Computed values

Formula  Space group  Case  Functional  Remark  Result
amorphous multicomponent oxide with In, Ga and Zn cations in a mole ratio of 4:2:3  -  Ga atom (bonded to 4 O at 1.85 to 1.92 Å) (the lower in coupling of 2 such), defect-free, quenched sample 2  HSE06 on r2SCAN geometries  such values missed their lab check; a learned potential made the glass  nuclear quadrupole coupling constant C_Q of ⁷¹Ga -21.6 MHz
β-Si3N4(0001) surface with 6.0 NH2/nm² and 6.0 NH/nm²  -  reaction N-H* + WF6 → N-WF5* + HF (first ligand exchange), 1.50 nm² cell  transition-state theory on r2SCAN+rVV10  this method missed its lab check on barriers; other bonds change too  log10 of the surface reaction rate constant in s⁻¹, starting from the adsorbed state, at 400 °C 6.0
rutile-structured TiO2  -  (001) film at -1% biaxial strain, space group P42/mnm, the ideal rutile cell's axes a ≤ b  DFT (PBEsol)  the same calculation in PBEsol on the r2SCAN+rVV10 structure missed its lab check  electronic contribution to the permittivity along a 7.46; high-frequency relative permittivity ε_∞ in the b direction 7.46; cc component of the high-frequency dielectric tensor ε_∞ 8.78
amorphous silicon oxycarbide with 9% C and no H (modelled as Si42C10O64)  -  reaction Si-O + HCl → Si-Cl + H-O of one molecule with one Si-O bond, at one 1.63 Å bond picked as typical, with the attacked Si bonded to 4 O, and the leaving O to 2 Si at an angle of 134° to the bond  rev-vdW-DF2 on r2SCAN+rVV10 geometries  the same calculation in r2SCAN+rVV10 missed its lab check on reaction energies; the glass is a bond-switching model; the attacked bond doesn't fully break  ΔE_r with respect to the isolated gas molecule and the empty glass host (exothermic if < 0) 1.05 eV
am-InGaZnO4  -  O atom (bonded to 3 In and 1 Zn; 3.33 Å from the defect) at an O vacancy holding one H (charge +1; as H on metal; the missing O was bonded to 1 In, 2 Ga and 1 Zn; nearest metals Ga at 1.8 Å, Zn at 2.1 Å, In at 2.3 Å, Ga at 2.3 Å and Ga at 3.4 Å)  r2SCAN meta-GGA  not checked against measurements; a learned potential made the glass; without the cell's charged background, about 0.2 eV higher per unit of positive charge; with the core hole its sign may differ  O 1s BE shift (initial state only) vs. mean O BE of the defect-free film 0.02 eV; ΔE_B(O 1s, initial state) with respect to the same site in the defect-free cell 0.09 eV
zinc monoselenide  F-43m  shear displacement of 1/2[1-10] across the (111) slip plane, in the shuffle set, with 10×10²⁰ free holes per cm³  LDA on r2SCAN geometries  not checked against measurements  unstable stacking-fault energy, relaxed only along the normal 833 mJ/m²
breakdown of CHNC already adsorbed on molybdenum (111) into CH* and CN*  -  -  RPBE//rev-vdW-DF2  -  intrinsic activation energy of the surface step, from the adsorbed reactant 0.83 eV
amorphous HfO2 with F (rearranged, 6.7 HF adsorbed per nm²)  -  1.20 nm² cell  r2SCAN+rVV10  a rebuilt layer, which a real surface needn't reach; one patch of a glass that a learned potential made  change in vacuum level on surface modification, aligned to the potential in the slab interior -0.57 eV
pseudomorphic lead on magnesium (0001)  -  1 monolayer  r2SCAN+rVV10  -  work function Φ 3.88 eV; min. distance, first deposited layer to substrate magnesium atoms 3.22 Å; surface-layer spin moment per atom, magnitude, from Hirshfeld analysis 0.00 Bohr magnetons
wurtzite gallium mononitride  P6_3mc  Ga-site B neighboring the F interstitial, in its lowest form at each charge  DD-r2SCAN  not checked against measurements  lowest principal elastic dipole moment at charge 0 (positive sign: defect expands the lattice) -9.5 eV; P_2 (q = 0), elastic dipole tensor eigenvalue with P_1 ≤ P_2 ≤ P_3 (positive for expansion) -6.5 eV; largest principal value of the elastic dipole tensor in charge state 0 (positive for lattice expansion) 19.1 eV
loss of one F atom from adsorbed SiF3 to the surface, forming SiF2* and F*, on Si-terminated Mo3Si(110)  -  -  rev-vdW-DF2  -  breaking Si-F bond distance at the TS 2.72 Å; magnitude of the imaginary frequency at the transition state in the rigid-slab approximation 37 cm-1; transition-state net Bader charge of the adsorbate -0.85 e; zero-point energy correction to the forward activation energy -0.03 eV
gas-phase ion-pair dissociation e⁻ + PH2 → PH⁺ + H⁻ + e⁻  -  -  CCSD(T)//ωB97X-D3(BJ)  not checked against measurements  thermochemical threshold at 0 K 12.65 eV